Simulation summary

## α-cristobalite SiO2 cut along the (101) plane and hydroxylated to 4.9 Q³ Si–OH groups per nm², etch step (*O)3SiF + H2O(g) → (*O)2SiF(OH) + *OH (H2O breaking the Si-O back bond; biaxially strained by +4%), 1.76 nm² supercell
rev-vdW-DF2//r2SCAN+rVV10 results
remark: not checked against measurements; the reference surface relaxed to a lower form
adsorption energy before reaction (negative if bound): -0.63 eV
reaction energy (from the separated reactants to the product): 0.15 eV
reaction energy (from the separated reactants to the product, at the best site found): -0.12 eV

## (100) silicon with a 2×1 dimer reconstruction and every dimer atom singly Br-terminated, etch step (*Si)2(*SiBr)SiBr + HF(g) → (*Si)2SiBrF + *SiHBr (HF breaking the Si-Si dimer bond), 1.18 nm² supercell
RPBE//r2SCAN+rVV10 results
remark: not checked against measurements
adsorption energy before reaction (negative if bound): 0.33 eV
reaction energy (from the separated reactants to the product): 0.57 eV